First-principles data

With ωB97X-D3(BJ), we obtain for gaseous Se(NHMe)(NEtMe)⁻ (doublet, in loosely held pieces, anion of: (ethylmethylamido)(methylamido)selenium) (remark: the ion is at best metastable) a Hirshfeld charge on Se of -0.45 e and a Hirshfeld ρs(Se) of 0.00.